DFT results

[r²SCAN with semicore states] underdense amorphous InGaZnO4 of density 5.53 g/cm³, O atom (bonded to 1 In and 2 Ga at 1.80 to 2.08 Å), melt-quench model no. 7, without defects (remark: such values missed their lab check; a learned potential made the glass): ¹⁷O QCC (C_Q) = 5.38 MHz